NiFeLuB2C in I-4m2, no. 119 was studied in SCAN (remark: doubtful), where its density of states within about 0.4 eV of the Fermi energy equals 0.334 states/eV per atom and its DOS spin polarization near E_F equals -47.57 %.

ZrHfN2 in P-6m2 was studied in DFT-PBEsol, where its density of states within about 0.4 eV of the Fermi energy equals 0.262 states/eV per atom.

Within DFT-PBEsol, NbFeBa2O6 in P4/mmm, no. 123 (remark: not the ground state) is found to have a density of states within about 0.4 eV of the Fermi energy of 0.229 states/eV per atom, a DOS spin polarization near E_F of -35.53 % and a largest atomic spin magnetic moment of 3.105 Bohr magnetons.

Within DFT-PBEsol, the Sb(Te) defect in Hg2STe in R3m, no. 160 (1 in 7) is found to have a density of states within about 0.4 eV of the Fermi energy of 0.159 states/eV per atom.

Within DFT-PBEsol, HfTi2N3 in P-3m1 (remark: doubtful: the k-mesh, or the interpolation on it, may be too coarse) is found to have a density of states within about 0.4 eV of the Fermi energy of 0.377 states/eV per atom.

The V(Mg)[0] defect in Cu2Mg in Fd-3m, no. 227 (24-atom cell) was studied in DFT (r2SCAN), where its density of states within about 0.4 eV of the Fermi energy equals 0.344 states/eV per atom.

The Cl(Se) defect (next to 1 Hf and 2 Ta) in a sheet of TaHfSe4 (12.5% Cl) was studied in DFT-PBEsol, where its density of states within about 0.4 eV of the Fermi energy equals 0.396 states/eV per atom.

Within DFT (LDA), Bi substituting for Sb in Hf3Sb in P63/mmc (1 in 6) is found to have a density of states within about 0.4 eV of the Fermi energy of 1.007 states/eV per atom.

NbTaN in P31m, no. 157 was studied in vdW-DF-C09, where its density of states within about 0.4 eV of the Fermi energy equals 0.404 states/eV per atom.

Hf substituting for Y in YCuAsP in P4/nmm (1 in 8) was studied in DFT (r2SCAN), where its density of states within about 0.4 eV of the Fermi energy equals 0.163 states/eV per atom.

The Hg(Au) defect in AuPt in P-6m2, no. 187 (1 in 18) was studied in DFT (r2SCAN), where its density of states within about 0.4 eV of the Fermi energy equals 0.490 states/eV per atom.

Within DFT-PBEsol, Sb in Im-3m, no. 229 (remark: doubtful) is found to have a density of states within about 0.4 eV of the Fermi energy of 0.624 states/eV per atom.

Within AM05, Sn2Al19Cu3Ca6 in P2, no. 3 (far pair) is found to have a density of states within about 0.4 eV of the Fermi energy of 0.290 states/eV per atom.

Within WC, the Ni(Al)[0] defect (next to 10 Al and 2 Ni) in Al5Ni in P2/m, no. 10 (36-atom cell) is found to have a density of states within about 0.4 eV of the Fermi energy of 0.375 states/eV per atom.

Within DFT (r2SCAN), the In(Si) defect (next to 1 Ge, 4 Si and 5 W) in W3GeSi5 in Fmm2, no. 42 (20% In) is found to have a density of states within about 0.4 eV of the Fermi energy of 0.274 states/eV per atom.

Cr3Si-type Nb3Sb was studied in LDA (VWN), where its density of states within about 0.4 eV of the Fermi energy equals 0.762 states/eV per atom.

The Fe(Ni) defect (site 5 of 5) in Ni5Pt3Si8 in Pm, no. 6 (1 in 10) was studied in DFT (LDA), where its density of states within about 0.4 eV of the Fermi energy equals 0.295 states/eV per atom.

Within rev-vdW-DF2, the As(S) defect (site 3 of 3) in ZrHfS3Te in P3m1, no. 156 (16.7% As) is found to have a density of states within about 0.4 eV of the Fermi energy of 0.329 states/eV per atom.

The V(Si)[0] defect (site 1 of 4) in MoSi4C5 in P3m1, no. 156 (40-atom cell) was studied in DFT-PBE (remark: doubtful: the average over energy may be far from the value at the Fermi level itself, and can even change the other way), where its density of states within about 0.4 eV of the Fermi energy equals 0.218 states/eV per atom.

Within LAK, Ni3Te4 in C2/m is found to have a density of states within about 0.4 eV of the Fermi energy of 0.557 states/eV per atom.

A neutral Cu vacancy in Co2Cu in I4/mmm (27-atom cell) was studied in DFT (r2SCAN), where its density of states within about 0.4 eV of the Fermi energy equals 0.768 states/eV per atom, its DOS spin polarization near E_F equals -63.78 %, its total spin moment per cell equals 32.43 Bohr magnetons and its largest atomic spin magnetic moment equals 1.932 Bohr magnetons.

Within DFT-PBEsol, Zr3Si in P42/n, no. 86 is found to have a density of states within about 0.4 eV of the Fermi energy of 0.970 states/eV per atom.

Within PW91, GaAuO2 in P63/mmc, no. 194 is found to have a density of states within about 0.4 eV of the Fermi energy of 0.066 states/eV per atom.

Al2InN2P in P3m1, no. 156 was studied in DFT (r2SCAN), where its density of states within about 0.4 eV of the Fermi energy equals 0.057 states/eV per atom.